DFT results

| compound | symmetry | system | functional | remark | substitution energy [eV] |
|---|---|---|---|---|---|
| wadsleyite (Mg2SiO4) | No. 74 | substitutional Bi on the Mg site (site 1 of 3), site fraction 1/8 | r2SCAN+D3(BJ) | - | 8.54 |
| β-PbO | - | substitutional Ir on the Pb site, site fraction 1/16 | r2SCAN+rVV10 | - | 3.74 |
| La2PdCu3As4 | No. 21 | substitutional Au on the Cu site (4-fold site), site fraction 1/9 | OFR2 | doubtful: it includes the strain energy of another functional's geometry | 0.14 |
| Mg5Al9 | No. 166 | substitutional Si on the Al site (site 1 of 3), site fraction 1/36 | hybrid DFT (HSE06) | - | 0.38 |
| LiLuC2O6 | R-3 | In substituting for Lu, 1 in 4 | hybrid DFT (HSE06) | doubtful: it includes the strain energy of another functional's geometry | 5.44 |
| ZrSn4S7Se3 | P3m1 | P substituting for Se (site 1 of 3), 1 in 9 | r2SCAN+D3(BJ) | - | 2.12 |
| Mg6PtGa2 | No. 157 | substitutional Sn on the Mg site (13-fold site), site fraction 1/36 | PET-OMat-S (machine-learned potential) | - | 0.18 |
| V2CrGaO6 | No. 146 | substitutional Pb on the vanadium site (site 1 of 2), site fraction 1/8 | r2SCAN+rVV10 | - | 5.19 |
| Sr2SnO4 | No. 138 | substitutional Cd on the Sn site, site fraction 1/4 | hybrid DFT (HSE06) | doubtful: it includes the strain energy of another functional's geometry | 6.52 |
| Sr2Ni4SnAs3 | No. 115 | substitutional Bi on the Sn site, site fraction 1/4 | r2SCAN-L | doubtful: it includes the strain energy of another functional's geometry | 0.58 |
| LaPt4Ag | No. 216 | substitutional In on the Ag site, site fraction 1/8 | hybrid DFT (HSE06) | doubtful: it includes the strain energy of another functional's geometry | -1.22 |
| B20 RuGe | P213 | Ir substituting for Ru, 1 in 16 | AM05 | doubtful: it includes the strain energy of another functional's geometry | 0.27 |
| TiCoNi2Al4 | P4/mmm | Nb substituting for Ti, 1 in 4 | DFT (r2SCAN) | - | 0.40 |
| Nb14ZnSn | No. 123 | substitutional W on the Nb site (site 1 of 5), site fraction 1/28 | r2SCAN+SOC | - | -0.13 |
| Y4Ag | I4/m | Pb substituting for Ag, 1 in 5 | DFT (r2SCAN) | - | -0.69 |
| ZnIn2Se4 | I41/amd | Ga substituting for Zn, 1 in 4 | hybrid DFT (HSE06) | doubtful: it includes the strain energy of another functional's geometry | 0.98 |
| TiNbMoAl | P4mm | Si substituting for Al, 1 in 8 | r2SCAN+SOC | - | -0.31 |
| Zn4Se3Te | No. 25 | substitutional Br on the Te site, site fraction 1/4 | r2SCAN+D4 | - | 0.59 |
| Co2Ga2Ge | No. 164 | substitutional Sn on the Ga site, site fraction 1/12 | r2SCAN+rVV10+SOC | doubtful: it includes the strain energy of another functional's geometry | 0.57 |
| ScPt2Si2 | No. 129 | substitutional Ta on the Sc site, site fraction 1/8 | hybrid DFT (HSE06) | doubtful: it includes the strain energy of another functional's geometry | 2.00 |
| Mg2Cd2ZnTe5 | No. 8 | substitutional As on the Te site (site 1 of 5), site fraction 1/15 | hybrid DFT (HSE06) | doubtful: it includes the strain energy of another functional's geometry | 2.26 |
| SnSi7 | No. 121 | substitutional As on the Sn site, site fraction 1/4 | WC | doubtful: it includes the strain energy of another functional's geometry | 0.05 |
| BaNi3Ga2 | P-1 | Sr substituting for Ba, 1 in 4 | DFT (r2SCAN) | - | -0.02 |
| Fe2Pd9Bi | No. 123 | substitutional Co on the Pd site (site 4 of 4), site fraction 1/18 | DFT (PBEsol) | - | 0.65 |
| Sc2PbHfO6 | No. 146 | substitutional Mg on the Sc site (site 2 of 2), site fraction 1/8 | DFT (PBEsol) | - | 3.93 |
| La4InGa2 | No. 166 | substitutional Si on the In site, site fraction 1/4 | DFT (r2SCAN) | - | -0.15 |
| TiCo2Al2 | R3m | Au substituting for Co (next to 6 Al and 6 Co), 1 in 14 | DFT (PBEsol) | - | -0.11 |
| Pt5SnSb | P4/mmm | Pb substituting for Sb, 1 in 4 | TPSS | doubtful: it includes the strain energy of another functional's geometry | 0.97 |
| Ba4OBr6 | P63mc | Y substituting for Ba (10-fold site), 1 in 16 | r2SCAN+rVV10 | doubtful: it includes the strain energy of another functional's geometry | 2.79 |
| CdZn2Se3 | No. 9 | substitutional P on the Se site (site 3 of 3), site fraction 1/18 | DFT (PBEsol) | - | 1.97 |
| Ti2AlC MAX phase | P63/mmc | Cd substituting for Ti, 1 in 16 | DFT (LDA) | doubtful: it includes the strain energy of another functional's geometry | 3.75 |
| Nb4WC2N3 | No. 156 | substitutional O on the C site (site 1 of 2), site fraction 1/8 | DFT (r2SCAN) | - | -4.07 |